Al/Rh-terminated RhAl(110) with adsorbed Al(CH2CHCH2)I2; r2SCAN+rVV10//rev-vdW-DF2 (remark: the same calculation in rev-vdW-DF2 missed its lab check; some starts fell apart, so it may be short-lived); adsorption energy (negative if bound) -3.86 eV; formation energy (against Al(s), CH4(g), HI(g) and H2(g)) -2.12 eV
F_O in amorphous In-Zn oxide (In:Zn = 5:1), at an O site originally bonded to Zn at 2.07 Å, In at 2.16 Å, In at 2.19 Å, In at 2.33 Å; DD-PBE0 (remark: a learned potential made the glass; not checked against measurements; one site in one model); reaction energy of filling the O vacancy (negative if favourable) (from ½F2, charge 0 when empty and +1 when filled, Fermi level at the conduction band minimum) -4.81 eV; reaction energy of filling the O vacancy (negative if favourable) (from ½F2, charge +2 when empty and +1 when filled, Fermi level at the conduction band minimum) -3.61 eV
gaseous CoF⁺, quartet, cation of: cobalt monofluoride; ωB97X-D3(BJ); zero-point energy 0.048 eV; harmonic wavenumber 770 cm-1
amorphous Ta2O5 with 4.7 OH per nm², H2 adsorbed on a full inhibitor layer of aniline (bound by aniline + OH* → C6H6N* + H2O; 3.9 per nm²), 1.27 nm² cell, gas at 10 Pa; transition-state theory on rev-vdW-DF2//r2SCAN+rVV10 (remark: r2SCAN+rVV10 missed its lab check on layers' densities and losses; one patch of a glass that a learned potential made; the slab has a lower form); log10 of the equilibrium fractional coverage by the intact molecule, ignoring reactions (250 °C) -9.3
gaseous SrBr, name: strontium monobromide; ωB97X-D3(BJ); zero-point energy 0.015 eV; harmonic wavenumber 242 cm-1
(100) face of bare copper, ordered monolayer of the phosphonic acid C18H39O3P (R-PO(OH)2 → RPO3H* + ½ H2, R = octadecyl), 3.94 molecules per nm², 1 per cell; optB88-vdW on rev-vdW-DF2 geometries (remark: not checked against measurements; noisy by about 0.05 eV); work function of the uncoated surface 4.88 eV
NiCl(ads) + H(ads) → Ni(ads) + HCl(ads) on Si-terminated NiSi2(111); RPBE//rev-vdW-DF2 (remark: the path may rise further; only an estimate, as no saddle converged); activation barrier from the separately adsorbed reactants 1.20 eV
rutile GeO2 in P4_2/mnm, tetragonal, In_Ge center, charge -1; r²SCAN; on-site force constant of In (softest direction) 17.7 eV/Å²; on-site force constant of In (intermediate direction) 25.6 eV/Å²; on-site force constant of In (stiffest direction) 36.8 eV/Å²